{"compound": "ordered Sc₀.₁₂₅Al₀.₈₇₅N", "space_group": "Cm", "system": "Mn replacing Al (Mn(Al)), ordered alloy, Wyckoff position 2a, coordinated by 4 N at an average distance of 1.91 Å", "method": "r2SCAN with HSE06 band edges", "remark": "this method missed its lab check on levels", "ZPL energy for electron capture by the 0 charge state [eV]": 2.85, "E_rel (e⁻ capture at q = 0) [eV]": 0.86, "mean phonon energy ħω for electron capture at q = 0 [meV]": 70, "lower limit on the Huang–Rhys factor for electron capture by a center of charge 0": 12.3, "classical barrier for electron capture by multiphonon emission at a center of charge 0 [eV]": 1.16, "emission bandwidth at 300 K for electron capture by a center of charge 0 [eV]": 0.62}
{"compound": "ZrPbO₃", "space_group": "Pbam", "system": "As replacing O (As(O)), Wyckoff position 4e, coordinated by 2 Zr and 2 Pb at an average distance of 2.33 Å", "method": "r2SCAN with HSE06 band edges", "remark": "this method missed its lab check on levels", "ZPL energy for electron capture by the 0 charge state [eV]": 2.24, "E_rel (e⁻ capture at q = 0) [eV]": 0.83, "mean phonon energy ħω for electron capture at q = 0 [meV]": 41, "classical barrier for electron capture by multiphonon emission at a center of charge 0 [eV]": 0.60, "emission bandwidth at 300 K for electron capture by a center of charge 0 [eV]": 0.53}
{"compound": "ordered Mg₀.₂₅Zn₀.₇₅Se", "space_group": "P4̄3m", "system": "Pd replacing Mg (Pd(Mg)), ordered alloy", "method": "HSE06", "ZPL energy for hole capture by the -1 charge state [eV]": 1.43, "dFC (hole capture, initial charge state -1) [eV]": 0.32, "average phonon energy ⟨ħω⟩ for hole trapping at a defect of charge -1 [meV]": 20, "HR factor S, lower limit (h⁺ capture, charge state -1)": 16.0, "classical hole capture barrier (q = -1) [eV]": 0.99, "photoluminescence peak energy for radiative recombination of a valence-band hole with the defect in charge state -1 [eV]": 1.12}
{"compound": "ordered Hf₀.₅Zr₀.₅O₂", "space_group": "P2₁", "system": "Re replacing Hf (Re(Hf)), ordered alloy", "method": "r2SCAN with HSE06 band edges", "ZPL energy for hole capture by the 0 charge state [eV]": 3.04, "dFC (hole capture, initial charge state 0) [eV]": 1.23, "average phonon energy ⟨ħω⟩ for hole trapping at a defect of charge 0 [meV]": 60, "HR factor S, lower limit (h⁺ capture, charge state 0)": 20.5, "classical hole capture barrier (q = 0) [eV]": 0.67, "emission linewidth at 300 K for hole capture by the 0 charge state [eV]": 0.71}
{"compound": "bromellite (BeO)", "system": "interstitial K atom (Kᵢ)", "method": "HSE06", "remark": "a lower state may be missing; the carriers may be the host's own; this method missed its lab check on levels", "ZPL energy for hole capture by the 0 charge state [eV]": 6.92, "dFC (hole capture, initial charge state 0) [eV]": 2.16, "average phonon energy ⟨ħω⟩ for hole trapping at a defect of charge 0 [meV]": 100, "HR factor S, lower limit (h⁺ capture, charge state 0)": 21.6, "classical hole capture barrier (q = 0) [eV]": 2.63, "photoluminescence peak energy for radiative recombination of a valence-band hole with the defect in charge state 0 [eV]": 4.76}
{"compound": "cubic Dy₂O₃", "system": "interstitial Fe atom (Feᵢ)", "method": "r2SCAN with HSE06 band edges", "remark": "a lower state may be missing", "ZPL energy for hole capture by the +1 charge state [eV]": 2.86, "dFC (hole capture, initial charge state +1) [eV]": 0.93, "average phonon energy ⟨ħω⟩ for hole trapping at a defect of charge +1 [meV]": 50, "HR factor S, lower limit (h⁺ capture, charge state +1)": 18.5, "classical hole capture barrier (q = +1) [eV]": 1.00, "emission linewidth at 300 K for hole capture by the +1 charge state [eV]": 0.59}
{"compound": "YAG (Y3Al5O12)", "space_group": "Ia-3d", "system": "Ir on Al's site, on the 16a site with 6 O neighbours at a mean 1.92 Å", "method": "DD-RSH-CAM", "ZPL energy for electron capture by the +1 charge state [eV]": 4.48, "E_rel (e⁻ capture at q = +1) [eV]": 1.04, "mean phonon energy ħω for electron capture at q = +1 [meV]": 88, "lower limit on the Huang–Rhys factor for electron capture by a center of charge +1": 11.9, "classical barrier for electron capture by multiphonon emission at a center of charge +1 [eV]": 2.83, "emission peak energy for radiative electron capture in charge state +1 [eV]": 3.44}
{"compound": "Al₇BN₈", "space_group": "Cm", "system": "Co replacing Al (Co(Al)), ordered-alloy cell, site 4b, N coordination number 4, mean interatomic distance to these N atoms 1.90 Å", "method": "r2SCAN with HSE06 band edges", "remark": "this method missed its lab check on levels", "ZPL energy for electron capture by the 0 charge state [eV]": 2.74, "E_rel (e⁻ capture at q = 0) [eV]": 0.59, "mean phonon energy ħω for electron capture at q = 0 [meV]": 92, "lower limit on the Huang–Rhys factor for electron capture by a center of charge 0": 6.4, "classical barrier for electron capture by multiphonon emission at a center of charge 0 [eV]": 1.95, "emission bandwidth at 300 K for electron capture by a center of charge 0 [eV]": 0.56}
{"compound": "ordered Mg₀.₅Zn₀.₅O", "space_group": "Pmc2₁", "system": "Rh replacing Mg (Rh(Mg)), ordered alloy", "method": "DD-RSH-CAM", "ZPL energy for electron capture by the +1 charge state [eV]": 3.10, "E_rel (e⁻ capture at q = +1) [eV]": 1.01, "mean phonon energy ħω for electron capture at q = +1 [meV]": 74, "lower limit on the Huang–Rhys factor for electron capture by a center of charge +1": 13.6, "classical barrier for electron capture by multiphonon emission at a center of charge +1 [eV]": 1.09, "emission peak energy for radiative electron capture in charge state +1 [eV]": 2.09}
{"compound": "2H-MoSe₂", "space_group": "P6₃/mmc", "system": "Rh replacing Mo (Rh(Mo))", "method": "HSE06", "ZPL energy for hole capture by the -1 charge state [eV]": 0.96, "dFC (hole capture, initial charge state -1) [eV]": 0.10, "average phonon energy ⟨ħω⟩ for hole trapping at a defect of charge -1 [meV]": 21, "HR factor S, lower limit (h⁺ capture, charge state -1)": 4.5, "classical hole capture barrier (q = -1) [eV]": 1.97, "photoluminescence peak energy for radiative recombination of a valence-band hole with the defect in charge state -1 [eV]": 0.87}
{"compound": "ordered GeSe₀.₇₅S₀.₂₅", "space_group": "P1̄", "system": "Ru replacing Ge (Ru(Ge)), ordered alloy, Wyckoff 2i, site coordination 1 S + 2 Se, d_avg = 2.53 Å", "method": "DD-RSH-CAM", "remark": "a charge may not be stable", "ZPL energy for hole capture by the -1 charge state [eV]": 1.11, "dFC (hole capture, initial charge state -1) [eV]": 0.38, "average phonon energy ⟨ħω⟩ for hole trapping at a defect of charge -1 [meV]": 17, "HR factor S, lower limit (h⁺ capture, charge state -1)": 22.8, "classical hole capture barrier (q = -1) [eV]": 0.34, "photoluminescence peak energy for radiative recombination of a valence-band hole with the defect in charge state -1 [eV]": 0.72}
{"compound": "ordered AlSb₀.₇₅As₀.₂₅", "space_group": "P4̄3m", "system": "interstitial Zn atom (Znᵢ), ordered alloy", "method": "HSE06", "remark": "a lower state may be missing; this method missed its lab check on levels", "ZPL energy for hole capture by the 0 charge state [eV]": 0.74, "dFC (hole capture, initial charge state 0) [eV]": 0.05, "photoluminescence peak energy for radiative recombination of a valence-band hole with the defect in charge state 0 [eV]": 0.68, "emission linewidth at 300 K for hole capture by the 0 charge state [eV]": 0.12}
{"compound": "Ta3N5", "space_group": "Cmcm", "system": "Bi on Ta's site, on the 4c site with 6 N neighbours at a mean 2.08 Å", "method": "r2SCAN with HSE06 band edges", "ZPL energy for hole capture by the -2 charge state [eV]": 1.25, "dFC (hole capture, initial charge state -2) [eV]": 0.35, "average phonon energy ⟨ħω⟩ for hole trapping at a defect of charge -2 [meV]": 72, "HR factor S, lower limit (h⁺ capture, charge state -2)": 4.8, "classical hole capture barrier (q = -2) [eV]": 0.59, "emission linewidth at 300 K for hole capture by the -2 charge state [eV]": 0.40}
{"compound": "ordered In₀.₂₅Al₀.₇₅P", "space_group": "P4̄3m", "system": "interstitial Ru atom (Ruᵢ), ordered alloy", "method": "HSE06", "remark": "a lower state may be missing; this method missed its lab check on levels", "ZPL energy for hole capture by the 0 charge state [eV]": 1.25, "dFC (hole capture, initial charge state 0) [eV]": 0.25, "average phonon energy ⟨ħω⟩ for hole trapping at a defect of charge 0 [meV]": 35, "HR factor S, lower limit (h⁺ capture, charge state 0)": 7.3, "classical hole capture barrier (q = 0) [eV]": 0.97, "photoluminescence peak energy for radiative recombination of a valence-band hole with the defect in charge state 0 [eV]": 0.99}
{"compound": "stibnite Sb₂S₃", "space_group": "Pnma", "system": "interstitial Pd atom (Pdᵢ)", "method": "r2SCAN+rVV10 with HSE06 band edges", "remark": "a lower state may be missing", "ZPL energy for hole capture by the -2 charge state [eV]": 0.98, "dFC (hole capture, initial charge state -2) [eV]": 0.28, "average phonon energy ⟨ħω⟩ for hole trapping at a defect of charge -2 [meV]": 19, "HR factor S, lower limit (h⁺ capture, charge state -2)": 15.0, "classical hole capture barrier (q = -2) [eV]": 0.44, "emission linewidth at 300 K for hole capture by the -2 charge state [eV]": 0.29}
{"compound": "rhombohedral perovskite AlLaO₃", "system": "Mo replacing Al (Mo(Al))", "method": "DD-RSH-CAM", "ZPL energy for electron capture by the +2 charge state [eV]": 3.26, "E_rel (e⁻ capture at q = +2) [eV]": 1.06, "mean phonon energy ħω for electron capture at q = +2 [meV]": 93, "lower limit on the Huang–Rhys factor for electron capture by a center of charge +2": 11.4, "classical barrier for electron capture by multiphonon emission at a center of charge +2 [eV]": 1.13, "emission peak energy for radiative electron capture in charge state +2 [eV]": 2.20}
{"compound": "ordered Ga₀.₁₂₅Al₀.₈₇₅N", "space_group": "Cm", "system": "Li replacing Ga (Li(Ga)), ordered alloy", "method": "HSE06", "ZPL energy for electron capture by the -1 charge state [eV]": 3.45, "E_rel (e⁻ capture at q = -1) [eV]": 0.82, "mean phonon energy ħω for electron capture at q = -1 [meV]": 75, "lower limit on the Huang–Rhys factor for electron capture by a center of charge -1": 10.9, "classical barrier for electron capture by multiphonon emission at a center of charge -1 [eV]": 2.09, "emission peak energy for radiative electron capture in charge state -1 [eV]": 2.63}
{"compound": "Al₃YN₄", "space_group": "Cm", "system": "vanadium replacing Y, ordered alloy", "method": "DD-RSH-CAM", "remark": "this method missed its lab check on levels", "ZPL energy for hole capture by the 0 charge state [eV]": 2.41, "dFC (hole capture, initial charge state 0) [eV]": 0.87, "average phonon energy ⟨ħω⟩ for hole trapping at a defect of charge 0 [meV]": 87, "HR factor S, lower limit (h⁺ capture, charge state 0)": 9.9, "classical hole capture barrier (q = 0) [eV]": 0.69, "photoluminescence peak energy for radiative recombination of a valence-band hole with the defect in charge state 0 [eV]": 1.55}
{"compound": "CdI2-type HfS₂", "system": "interstitial Au atom (Auᵢ)", "method": "r2SCAN+rVV10 with HSE06 band edges", "remark": "a lower state may be missing; a charge may not be stable", "ZPL energy for electron capture by the +2 charge state [eV]": 1.32, "E_rel (e⁻ capture at q = +2) [eV]": 0.35, "mean phonon energy ħω for electron capture at q = +2 [meV]": 28, "classical barrier for electron capture by multiphonon emission at a center of charge +2 [eV]": 0.67, "emission bandwidth at 300 K for electron capture by a center of charge +2 [eV]": 0.33}
{"compound": "ordered Ga₀.₇₅Al₀.₂₅P", "space_group": "P4̄3m", "system": "interstitial Ru atom (Ruᵢ), ordered alloy", "method": "DD-RSH-CAM", "remark": "a lower state may be missing; this method missed its lab check on levels", "ZPL energy for electron capture by the +1 charge state [eV]": 1.32, "E_rel (e⁻ capture at q = +1) [eV]": 0.22, "mean phonon energy ħω for electron capture at q = +1 [meV]": 31, "lower limit on the Huang–Rhys factor for electron capture by a center of charge +1": 7.0, "classical barrier for electron capture by multiphonon emission at a center of charge +1 [eV]": 1.36, "emission peak energy for radiative electron capture in charge state +1 [eV]": 1.10}
{"compound": "ordered ZnSe₀.₂₅S₀.₇₅", "space_group": "P4̄3m", "system": "interstitial N atom (Nᵢ), ordered alloy", "method": "r2SCAN with HSE06 band edges", "remark": "a lower state may be missing", "ZPL energy for electron capture by the +1 charge state [eV]": 2.02, "E_rel (e⁻ capture at q = +1) [eV]": 0.54, "mean phonon energy ħω for electron capture at q = +1 [meV]": 64, "classical barrier for electron capture by multiphonon emission at a center of charge +1 [eV]": 1.03, "emission bandwidth at 300 K for electron capture by a center of charge +1 [eV]": 0.47}
{"compound": "ordered In₀.₂₅Al₀.₇₅As", "space_group": "P4̄3m", "system": "Sr replacing Al (Sr(Al)), ordered alloy", "method": "r2SCAN with HSE06 band edges + a polaron self-interaction correction", "remark": "this method missed its lab check on levels", "ZPL energy for electron capture by the 0 charge state [eV]": 1.54, "E_rel (e⁻ capture at q = 0) [eV]": 0.23, "mean phonon energy ħω for electron capture at q = 0 [meV]": 27, "classical barrier for electron capture by multiphonon emission at a center of charge 0 [eV]": 1.88, "emission bandwidth at 300 K for electron capture by a center of charge 0 [eV]": 0.27}
{"compound": "tetragonal GeO₂", "system": "Pd replacing Ge (Pd(Ge))", "method": "r2SCAN with HSE06 band edges", "ZPL energy for hole capture by the -1 charge state [eV]": 3.27, "dFC (hole capture, initial charge state -1) [eV]": 0.91, "average phonon energy ⟨ħω⟩ for hole trapping at a defect of charge -1 [meV]": 88, "HR factor S, lower limit (h⁺ capture, charge state -1)": 10.3, "classical hole capture barrier (q = -1) [eV]": 1.54, "emission linewidth at 300 K for hole capture by the -1 charge state [eV]": 0.69}
{"compound": "cubic TiSrO₃", "system": "Ag replacing Ti (Ag(Ti))", "method": "DD-RSH-CAM", "ZPL energy for electron capture by the -1 charge state [eV]": 2.50, "E_rel (e⁻ capture at q = -1) [eV]": 1.15, "mean phonon energy ħω for electron capture at q = -1 [meV]": 89, "lower limit on the Huang–Rhys factor for electron capture by a center of charge -1": 12.9, "classical barrier for electron capture by multiphonon emission at a center of charge -1 [eV]": 0.40, "emission peak energy for radiative electron capture in charge state -1 [eV]": 1.35}